Calculated properties

| Formula | Functional | Result |
|---|---|---|
| dimerized H$_{3}$C-Si(O)(O)-S-Si-OH surface subjected to +0.5% strain | VASP (PBE, half hole) | Si 2p core-level shift of the left atom 3.14 eV; 2p core-level shift (CLS) of the right-hand silicon atom 1.39 eV |
| H2N–Si–CH2–Si–H dimers at +1.5% strain | Quantum ESPRESSO (PBE, equivalent core) | Si 2p core-level shift of the left atom 0.92 eV; 2p core-level shift (CLS) of the right-hand silicon atom 0.57 eV |
| Si–Si dimer with its dangling bonds capped by –H (left) and –CH$_{3}$ (right) under an applied strain of +1% | Quantum ESPRESSO (PBE, equivalent core) | Si 2p core-level shift of the left atom 0.22 eV |
| H$_{3}$C-Si(O)-Si-Br dimer structure (ε = +1.5%) | Quantum ESPRESSO (PBE, equivalent core) | Si 2p core-level shift of the left atom 0.58 eV; 2p core-level shift (CLS) of the right-hand silicon atom 0.46 eV |
| surface of H–Si–NH–Si–Br dimers strained by +0.5% | Quantum ESPRESSO (PBE, equivalent core) | Si 2p core-level shift of the left atom 0.69 eV; 2p core-level shift (CLS) of the right-hand silicon atom 1.26 eV |
| F–Si–Si–H surface dimer under +2% strain | VASP (PBE, half hole) | Si 2p core-level shift of the left atom 1.02 eV; 2p core-level shift (CLS) of the right-hand silicon atom 0.12 eV |
| H3C–Si–CH2–Si–CH3 dimers at +2% strain | r²SCAN ΔSCF with a full core hole | Si 2p core-level shift of the left atom 0.48 eV; 2p core-level shift (CLS) of the right-hand silicon atom 0.48 eV |